First-principles data

- tetragonal Be2SnGeP4 [I-4]: r2SCAN nearest neighbours (Be–P) 2.18 Å, nearest neighbours (Ge–P) 2.35 Å, nearest neighbours (Sn–P) 2.49 Å
- trigonal SrLaIr [P3m1]: r2SCAN+rVV10 nearest neighbours (La–Ir) 2.78 Å, nearest neighbours (Sr–Ir) 3.03 Å
- SrZnSbBr [R-3m]: r2SCAN+rVV10 nearest neighbours (Zn–Sb) 2.70 Å, nearest neighbours (Sr–Br) 3.03 Å
- monoclinic Cu2ZnSnTe3Se [Cm]: r2SCAN+rVV10 nearest neighbours (Cu–Se) 2.41 Å, nearest neighbours (Zn–Se) 2.48 Å, nearest neighbours (Cu–Te) 2.55 Å, nearest neighbours (Sn–Se) 2.62 Å
- 2H-CuAlO2 [P63/mmc]: r2SCAN nearest neighbours (Cu–O) 1.86 Å, nearest neighbours (Al–O) 1.90 Å
- monoclinic AgMg3Cl8 [C2/m]: r2SCAN+rVV10 nearest neighbours (Mg–Cl) 2.45 Å, nearest neighbours (Ag–Cl) 2.49 Å
- hexagonal YbNi5 [P6/mmm]: r2SCAN nearest neighbours (Ni–Ni) 2.40 Å, nearest neighbours (Yb–Ni) 2.79 Å
- cubic Ca19In8N7 [Fm-3m]: r2SCAN nearest neighbours (Ca–N) 2.34 Å, nearest neighbours (In–In) 3.10 Å
- triclinic CrTi2O5 [P-1]: r2SCAN+U nearest neighbours (Ti–O) 1.81 Å, nearest neighbours (Cr–O) 1.98 Å
- monoclinic SrPbBr4 [P2/m]: r2SCAN+rVV10 nearest neighbours (Pb–Br) 3.04 Å, nearest neighbours (Sr–Br) 3.04 Å
- cubic PtSbS [P213]: r2SCAN nearest neighbours (Sb–S) 2.52 Å, nearest neighbours (Pt–S) 2.58 Å
- tetragonal MnNi2Al3 [P4/mmm]: r2SCAN nearest neighbours (Ni–Al) 2.47 Å, nearest neighbours (Mn–Al) 2.65 Å
- monoclinic TlReOCl4 [C2/m]: r2SCAN+rVV10 nearest neighbours (Re–O) 1.86 Å, nearest neighbours (Re–Cl) 2.34 Å, nearest neighbours (Tl–Cl) 3.17 Å
- fergusonite lanthanum orthoniobate: r2SCAN nearest neighbours (Nb–O) 1.85 Å, nearest neighbours (La–O) 2.47 Å
- scheelite-type yttrium vanadate [I41/a]: r2SCAN nearest neighbours (V–O) 1.72 Å, nearest neighbours (Y–O) 2.35 Å
- tetragonal PbTe3 [P4/mmm]: r2SCAN+rVV10 nearest neighbours (Pb–Te) 3.21 Å, nearest neighbours (Te–Te) 3.21 Å
- ScTeSe4 [C2/m]: r2SCAN+rVV10 nearest neighbours (Sc–Se) 2.69 Å, nearest neighbours (Te–Se) 2.74 Å
- monoclinic Ba5Co5O14 [C2]: r2SCAN+U nearest neighbours (Co–O) 1.74 Å, nearest neighbours (Ba–O) 2.63 Å
- rhombohedral CaHg3Br8 [R-3m]: r2SCAN+rVV10 nearest neighbours (Hg–Br) 2.83 Å, nearest neighbours (Ca–Br) 2.88 Å
- orthorhombic NbNiP2 [Pnma]: r2SCAN nearest neighbours (Ni–P) 2.26 Å, nearest neighbours (Nb–P) 2.52 Å
- orthorhombic MnMoTeO6 [P21212]: r2SCAN+U+rVV10 nearest neighbours (Mo–O) 1.71 Å, nearest neighbours (Te–O) 1.90 Å, nearest neighbours (Mn–O) 2.12 Å
- sulvanite copper niobium sulfide [P-43m]: r2SCAN nearest neighbours (Nb–S) 2.31 Å, nearest neighbours (Cu–S) 2.35 Å
- monoclinic Ba7B4S13 [C2/c]: r2SCAN+rVV10 nearest neighbours (B–S) 1.81 Å, nearest neighbours (Ba–S) 3.05 Å
- ilmenite nickel titanium trioxide [R-3]: r2SCAN+U nearest neighbours (Ti–O) 1.87 Å, nearest neighbours (Ni–O) 2.05 Å
- Sr3Cr2O8 [R-3m]: r2SCAN nearest neighbours (Cr–O) 1.68 Å, nearest neighbours (Sr–O) 2.42 Å
- orthorhombic Ba3Ir [Cmmm]: r2SCAN+rVV10 nearest neighbours (Ba–Ir) 3.01 Å
- tetragonal TaSe4 [P4/mcc]: r2SCAN nearest neighbours (Se–Se) 2.55 Å, nearest neighbours (Ta–Se) 2.68 Å
- Ba2Cu2FeF12 [P-1]: r2SCAN nearest neighbours (Cu–F) 1.86 Å, nearest neighbours (Fe–F) 1.89 Å, nearest neighbours (Ba–F) 2.70 Å
- cubic CdZn7Se8 [F-43m]: r2SCAN nearest neighbours (Zn–Se) 2.45 Å, nearest neighbours (Cd–Se) 2.60 Å
- Ba3Ti2O7 [Fmm2]: r2SCAN nearest neighbours (Ti–O) 1.89 Å, nearest neighbours (Ba–O) 2.74 Å
- orthorhombic MnTaV2O8 [Cmmm]: r2SCAN nearest neighbours (V–O) 1.89 Å, nearest neighbours (Mn–O) 1.95 Å, nearest neighbours (Ta–O) 1.95 Å
- α-bismuth tetratitanate: r2SCAN nearest neighbours (Ti–O) 1.80 Å, nearest neighbours (Bi–O) 2.16 Å